PBE0 gives substitutional Ta on the Sn site in Cu2ZnSnS4 in Pmn21 (1 out of 4) a calculated gap between filled and empty levels of 1.218 eV, a net spin moment of the cell of 1 μB and a largest spin moment on one atom of 0.563 μB.
PBEsol+D3(BJ) predicts that PS2 in P-3m1 has a volume of 16.3 Å³ per atom.